| Compound | Symmetry | Theory | Remark | Mixing energy relative to MgSe and CaSe in the P63mc structure [meV per atom] |
|---|---|---|---|---|
| MgCaSe2 | C2/m, #12 | DFT (PBEsol) | doubtful: the cell and its end members may not have kept one structure | 28.30 |